Simulation summary

1. S5TaV [C2/m]: GGA-PBE mean distance from the S site to its first shell of neighbours 2.405 Å